Pb₃ZrTi₂O₉ (space group No. 99) | PBEsol (remark: doubtful: it relaxed to a cell whose proportions differ from the given one's by over 8%) | Debye temperature from elastic constants 326.2 K
Ti3STe5 (space group P3m1) | vdW-DF | computed energy band gap 0.0 eV
Ta2Nb2CN (space group Imm2) | optB88-vdW | electronic density of states near the Fermi level (within about 0.2 eV) 0.789 states/eV per atom
AlNb2Mo3 (space group P2/m) | PBEsol | electronic density of states near the Fermi level (within about 0.4 eV) 0.839 states/eV per atom
BaMgSb (space group No. 139) | PBEsol | electronic density of states near the Fermi level (within about 0.2 eV) 0.219 states/eV per atom | GH 23.36 GPa | E_VRH 57.32 GPa | elastic stiffness constant C11 65.41 GPa | elastic stiffness constant C12 32.81 GPa | elastic stiffness constant C13 12.45 GPa
RbAgZnO₂ (space group No. 107) | HSE06 | V/N 19 Å^3/atom
LiPtGa (space group No. 194) | r2SCAN | V/N 15 Å^3/atom
HfZrIn (space group No. 129) | rev-vdW-DF2 | computed energy band gap 0.0 eV